Simulation summary

Mg(NH<sub>2</sub>)(g) dissociating to Mg(g) and NH<sub>2</sub>(g)
functional: CCSD(T)//ωB97X-D3(BJ)
remark: not checked against measurements
bond dissociation energy (BDE) at 0 K: 1.93 eV

splitting of a free GeClBr<sub>2</sub> molecule into neutral GeBr<sub>2</sub> and Cl fragments
functional: PBE0-D3(BJ)//ωB97X-D3(BJ)
remark: not checked against measurements
bond dissociation energy (BDE) at 0 K: 2.13 eV

splitting of a free PtI<sub>2</sub> molecule into neutral PtI and I fragments
functional: ωB97M-V//ωB97X-D3(BJ)
remark: not checked against measurements; unsure, as CCSD(T) disagrees; includes a large, rough spin-orbit shift
bond dissociation energy (BDE) at 0 K: 2.15 eV

Mo(C<sub>2</sub>H<sub>4</sub>)(g) dissociating to Mo(g) and C<sub>2</sub>H<sub>4</sub>(g)
functional: B2GP-PLYP-D3(BJ)//ωB97X-D3(BJ)
remark: not checked against measurements
bond dissociation energy (BDE) at 0 K: 0.88 eV

splitting of a free HfF<sub>4</sub>(C<sub>2</sub>H<sub>4</sub>) molecule into neutral HfF<sub>3</sub>(C<sub>2</sub>H<sub>4</sub>) and F fragments
functional: r2SCAN-D4//ωB97X-D3(BJ)
remark: not checked against measurements
bond dissociation energy (BDE) at 0 K: 5.96 eV

FeF<sub>2</sub>(CO) → FeF<sub>2</sub> + CO (gas phase)
functional: ωB97M-V//ωB97X-D3(BJ)
remark: not checked against measurements
bond dissociation energy (BDE) at 0 K: 0.41 eV

loss of the allyl radical from gaseous Ir(C3H5)
functional: r2SCAN-D4//ωB97X-D3(BJ)
remark: not checked against measurements; includes a large, rough spin-orbit shift
bond dissociation energy (BDE) at 0 K: 3.08 eV

Mo(CO)2 + CO dissociation channel of the isolated Mo(CO)3 molecule
functional: CCSD(T)//ωB97X-D3(BJ)
remark: not checked against measurements; a ground state's spin is unsure
bond dissociation energy (BDE) at 0 K: 2.56 eV

gas-phase dissociation AlCl2(OtBu) → AlCl(OtBu) + Cl
functional: B2GP-PLYP-D3(BJ)//ωB97X-D3(BJ)
remark: not checked against measurements
bond dissociation energy (BDE) at 0 K: 4.98 eV

SiF<sub>3</sub>(NH<sub>3</sub>) → SiF<sub>3</sub> + NH<sub>3</sub> (gas phase)
functional: CCSD(T)//ωB97X-D3(BJ)
remark: not checked against measurements
bond dissociation energy (BDE) at 0 K: 0.39 eV

splitting of a free PH<sub>2</sub>Cl molecule into neutral PHCl and H fragments
functional: B2GP-PLYP-D3(BJ)//ωB97X-D3(BJ)
remark: not checked against measurements
bond dissociation energy (BDE) at 0 K: 3.16 eV

gas-phase dissociation SiMe(SH) → SiMe + SH
functional: r2SCAN-D4//ωB97X-D3(BJ)
remark: not checked against measurements
bond dissociation energy (BDE) at 0 K: 3.75 eV

gas-phase dissociation SiF2(OiPr) → SiF2 + OiPr
functional: ωB97M-V//ωB97X-D3(BJ)
remark: not checked against measurements
bond dissociation energy (BDE) at 0 K: 2.71 eV

gas-phase dissociation SiF3(NHtBu) → SiF2(NHtBu) + F
functional: ωB97M-V//ωB97X-D3(BJ)
remark: not checked against measurements
bond dissociation energy (BDE) at 0 K: 7.06 eV

gas-phase dissociation Ni(C2Me2)(CO)2 → Ni(C2Me2)(CO) + CO, C2Me2: 2-butyne
functional: r2SCAN-D4//ωB97X-D3(BJ)
remark: not checked against measurements
bond dissociation energy (BDE) at 0 K: 1.96 eV

gas-phase dissociation ScCl2(SMe) → ScCl2 + SMe
functional: CCSD(T)//ωB97X-D3(BJ)
remark: not checked against measurements
bond dissociation energy (BDE) at 0 K: 4.02 eV

gas-phase dissociation Rh(allyl)(CO) → Rh(CO) + allyl
functional: CCSD(T)//ωB97X-D3(BJ)
remark: not checked against measurements
bond dissociation energy (BDE) at 0 K: 3.06 eV

gas-phase dissociation AlCl3(NCMe) → AlCl2(NCMe) + Cl, NCMe: acetonitrile
functional: B2GP-PLYP-D3(BJ)//ωB97X-D3(BJ)
remark: not checked against measurements
bond dissociation energy (BDE) at 0 K: 5.29 eV

gas-phase dissociation AlH2Me → AlH2 + CH3
functional: ωB97M-V//ωB97X-D3(BJ)
remark: not checked against measurements
bond dissociation energy (BDE) at 0 K: 3.59 eV

gas-phase dissociation MeCpH → MeCp + H, parent molecule: 1-methylcyclopentadiene
functional: B2GP-PLYP-D3(BJ)//ωB97X-D3(BJ)
remark: not checked against measurements
bond dissociation energy (BDE) at 0 K: 3.35 eV

splitting of a free CF<sub>2</sub>Cl molecule into neutral CFCl and F fragments
functional: B2GP-PLYP-D3(BJ)//ωB97X-D3(BJ)
remark: not checked against measurements
bond dissociation energy (BDE) at 0 K: 4.01 eV

gas-phase dissociation ZnMe(OEt) → ZnMe + OEt
functional: ωB97M-V//ωB97X-D3(BJ)
remark: not checked against measurements; a structure keeps a stray imaginary mode
bond dissociation energy (BDE) at 0 K: 3.67 eV

the gas-phase dissociation V(OiPr)3 → V(OiPr)2 + OiPr
functional: PBE0-D3(BJ)//ωB97X-D3(BJ)
remark: not checked against measurements
bond dissociation energy (BDE) at 0 K: 3.38 eV

the gas-phase dissociation SiMe2F2 → SiMe2F + F
functional: B2GP-PLYP-D3(BJ)//ωB97X-D3(BJ)
remark: not checked against measurements
bond dissociation energy (BDE) at 0 K: 6.96 eV

splitting of a free C<sub>2</sub>F<sub>5</sub>CN molecule into neutral CF<sub>3</sub>CFCN and F fragments, parent molecule: pentafluoropropionitrile
functional: PBE0-D3(BJ)//ωB97X-D3(BJ)
remark: not checked against measurements
bond dissociation energy (BDE) at 0 K: 4.30 eV

the gas-phase dissociation Si(CF3)Cl3 → SiCl3 + CF3
functional: B2GP-PLYP-D3(BJ)//ωB97X-D3(BJ)
remark: not checked against measurements
bond dissociation energy (BDE) at 0 K: 3.52 eV

S(NH<sub>2</sub>)<sub>2</sub> → H<sub>2</sub>NS + NH<sub>2</sub> (gas phase)
functional: r2SCAN-D4//ωB97X-D3(BJ)
remark: not checked against measurements
bond dissociation energy (BDE) at 0 K: 2.33 eV

splitting of a free BCl(NH<sub>2</sub>) molecule into neutral B(NH<sub>2</sub>) and Cl fragments
functional: ωB97M-V//ωB97X-D3(BJ)
remark: not checked against measurements
bond dissociation energy (BDE) at 0 K: 3.62 eV

splitting of a free HfCl<sub>2</sub>Br molecule into neutral HfClBr and Cl fragments
functional: CCSD(T)//ωB97X-D3(BJ)
remark: not checked against measurements
bond dissociation energy (BDE) at 0 K: 5.10 eV

splitting of a free RuH(CO)<sub>4</sub> molecule into neutral Ru(CO)<sub>4</sub> and H fragments
functional: PBE0-D3(BJ)//ωB97X-D3(BJ)
remark: not checked against measurements
bond dissociation energy (BDE) at 0 K: 2.29 eV

splitting of a free InClI molecule into neutral InI and Cl fragments
functional: PBE0-D3(BJ)//ωB97X-D3(BJ)
remark: not checked against measurements
bond dissociation energy (BDE) at 0 K: 2.09 eV

gas-phase dissociation SeMe(SH) → Se(SH) + CH3
functional: PBE0-D3(BJ)//ωB97X-D3(BJ)
remark: not checked against measurements
bond dissociation energy (BDE) at 0 K: 2.34 eV